Calculated properties

Task: estimate the r2SCAN+rVV10 result for Pt(100) on top of TlCl(100).
Answer: shortest interatomic distance across the interface 2.77 Å and interface dipole potential step ΔV 1.90 eV

Task: estimate the r2SCAN+rVV10 result for Cu(111) on top of ThO₂(111).
Answer: shortest interatomic distance across the interface 2.14 Å and interface dipole potential step ΔV 1.53 eV

Q: What does r2SCAN+rVV10 give for R-3c NdAlO3(10-14) on R3c BiAlO3(11-20)?
A: The shortest interatomic distance across the interface is 1.88 Å.

Task: estimate the r2SCAN+rVV10 result for NaCl(110) on top of Au₂O₃(110).
Answer: shortest interatomic distance across the interface 2.26 Å